tetragonal Rh4AgZnGa2 (P4/mmm, tetragonal)
functional: r²SCAN
volume per atom: 13.9 Å3/atom

tetragonal TeSe (I4/m, tetragonal)
functional: r²SCAN+rVV10
density ρ: 5.80 g cm⁻³

rhombohedral SiPF (R3m, rhombohedral)
functional: r²SCAN+rVV10
energy spacing of the two uppermost valence bands: 0.00 eV

trigonal HfNb3C2As2 (P3m1, trigonal)
functional: r²SCAN
elastic tensor component C11: 346 GPa
elastic tensor component C12: 112 GPa
elastic tensor component C13: 147 GPa
elastic tensor component C33: 369 GPa
elastic tensor component C44: 174 GPa
elastic tensor component C14: -2.8 GPa